Simulation summary

formula; system; theory; remark; effective activation Gibbs energy at 25 °C (maximum rise above the lowest preceding minimum, reactants included) [kJ/mol]
aqueous-phase scission of the silicon–germanium bond in SiHF2-GeH3 (a molecular model for SiGe) by the F⁻ ion; explicit solvation by 3 further H2O, 1 mol dm⁻³ etchant, associative mechanism as an alternative to the lowest route found; ωB97M-V/SMD//B3LYP-D4; "this method missed its lab check; rough, as a constrained structure stands in for a saddle; ωB97M-V's barriers for Ge and SiGe are far above those from measured etch rates"; 45.8